crystal, symmetry, theory, result
monoclinic AgScTe4V2, P2/m, r2SCAN meta-GGA, net moment 0.00 μB per atom
tetragonal GeTe2Tl(312) surface, I4/mcm, r2SCAN+rVV10, work function 4.30 eV